Simulation summary

| Compound | Symmetry | Case | Functional | Result |
|---|---|---|---|---|
| trigonal Zr2TiSnS8 | P-3m1 | - | r2SCAN+rVV10 | ΔHf -1.5 eV per atom |
| Sr2YO3 | P-3m1 | P-3m1 order with 17% unlike pairs | PBEsol | compression modulus 111 GPa |